DFT results

With vdW-DF3-opt2, we obtain for the (101) surface of CuAl5 (P4/mmm) (13.6 Å film) (remark: doubtful: it includes the strain energy of another functional's geometry) an E_surf of 1.16 J/m2. Calculations on monoclinic ordered Hf0.75Zr0.25IrSn (Pm, #6) with LDA yield a density of electronic states g(E) within roughly 0.4 eV on either side of the Fermi level of 0.485 states/eV per atom. With PET-OMat-S (machine-learned potential), we obtain for a neutral strontium vacancy defect (site 3 of 3) in monoclinic O1 Sn2 Sr6 (P2_1/c, #14) (36-atom simulation cell, with respect to the elemental phases) a formation energy E_f of 0.75 eV. With MACE-MPA-0 (machine-learned potential), we obtain for triclinic Co3 Mn2 Pt3 Re1 V3 (P-1, #2) an incompressibility of 200 GPa. Calculations on tetragonal C1 In2 Ti4 (I4_1/amd, #141) with PET-OMat-S (machine-learned potential) yield an incompressibility of 115 GPa. With r²SCAN, we obtain for a vanadium dopant on a strontium site in orthorhombic Cu1 O3 Sr2 (Immm, #71) (1 out of 10) (remark: doubtful: the cells may be in different spin or electronic states, so their differences needn't come from the stated change) a ΔE_sub of 0.93 eV. With LDA, we obtain for a (010)-oriented monoclinic ordered Cd0.25Zn0.75S0.5Se0.5 surface (Cm, #8) (4.0 Å thin film) an ionization potential (IP) of 6.10 eV. Calculations on a (110)-oriented tetragonal ordered TaW0.5Mo0.5 surface (P4/mmm, #123) (9.1 Å thin film) with GGA-PBEsol yield an E_surf of 3.05 J/m2. With SOGGA, we obtain for tetragonal La5 Se4 Tl1 (I4/m, #87) an E_f of -1.66 eV atom⁻¹. Calculations on a (110)-oriented monoclinic Fr1 Pb1 Sb1 surface (C2/m, #12) (8.6 Å thin film) with HSE (remark: doubtful: it includes the strain energy of another functional's geometry) yield an E_surf of 0.24 J/m2. With HSE, we obtain for a (110) slab of Ge1 Mg1 O3 (approximately 8 Å thick, with Se on the outermost O sites) (remark: doubtful) a calculated band gap Eg of 0.68 eV. Calculations on a neutral indium vacancy defect (next to 10 In and 2 Mg) in cubic In7 Mg1 (Fm-3m, #225) (supercell size: 32 atoms, chemical potential limit: Mg-rich) with PET-OMAD-S (machine-learned potential) yield a formation energy E_f of 0.37 eV. With r2SCAN+SOC, we obtain for hexagonal Al1 Ca2 Zn3 (P6_3/mmc, #194) a density of electronic states g(E) within roughly 0.4 eV on either side of the Fermi level of 0.371 states/eV per atom. With r²SCAN, we obtain for a (110) slab of Te1 Zr3 (approximately 10 Å thick, with Se on the outermost Te sites) a calculated band gap Eg of 0.00 eV. Calculations on trigonal Cl6 Li1 Rb1 Sn1 (P312, #149) with HSE12 yield an effective mass of electrons of 0.95 mₑ. Calculations on Ta3NbSe8 (R3m) with vdW-DF2 yield a calculated band gap Eg of 0.00 eV.